DFT results

CsCl-type LaZn (Pm-3m) by DFT-PBE -> density of states within about 0.2 eV of the Fermi energy 1.069 states/eV per atom, average Fermi velocity 4.009 10⁵ m/s
YNi2B2C (yttrium nickel borocarbide) (I4/mmm), (100) slab, 7.0 Å slab by DFT-PBEsol -> density of states within about 0.2 eV of the Fermi energy 0.485 states/eV per atom
Ni2Ge (dinickel germanide) (Pnma), (100) slab, 10.3 Å slab by DFT-PBEsol -> density of states within about 0.2 eV of the Fermi energy 0.629 states/eV per atom
intermetallic HfCo, (110) film, thickness: approx. 9 Å by DFT-PBEsol -> density of states within about 0.2 eV of the Fermi energy 0.688 states/eV per atom
intermetallic TiCoNiAl (110) (P4mm), 8.4 Å slab by DFT-PBE -> density of states within about 0.2 eV of the Fermi energy 0.773 states/eV per atom
intermetallic CoPd (11-20) (P-6m2), 6.6 Å slab by DFT-PBE -> density of states within about 0.2 eV of the Fermi energy 1.292 states/eV per atom, spin polarization near EF -74.06 %, largest atomic spin magnetic moment 2.011 Bohr magnetons
titanium nickel silicide (TiNiSi4) (R-3m), (11-20) slab, 5.5 Å slab by DFT (LDA) -> density of states within about 0.2 eV of the Fermi energy 0.577 states/eV per atom
intermetallic CoPd2Ni3 (Amm2) by DFT-PBE -> density of states within about 0.2 eV of the Fermi energy 1.395 states/eV per atom, spin polarization near EF -76.54 %, largest atomic spin magnetic moment 1.931 Bohr magnetons
fcc metallic rhodium (111), 8.9 Å slab by DFT-PBE -> density of states within about 0.2 eV of the Fermi energy 1.635 states/eV per atom
L10 NiPt (110) (P4/mmm), 11.4 Å slab by DFT-PBEsol -> density of states within about 0.2 eV of the Fermi energy 1.497 states/eV per atom, spin polarization near EF -55.92 %, largest atomic spin magnetic moment 0.819 Bohr magnetons
TaC (tantalum monocarbide), (001) film, thickness: approx. 13 Å by DFT-PBEsol -> density of states within about 0.2 eV of the Fermi energy 0.279 states/eV per atom
copper tin oxide (CuSn3O4) (Pmm2), sheet, 1L nanosheet by PBE+D3+U -> density of states within about 0.2 eV of the Fermi energy 0.105 states/eV per atom